First-principles data

Crystal  Space group  Method  CIELAB lightness  CIE a*  CIE 1976 b* coordinate  Metric chroma C*_ab
SrRh2Ge  Cmcm  r²SCAN  74  2  3  3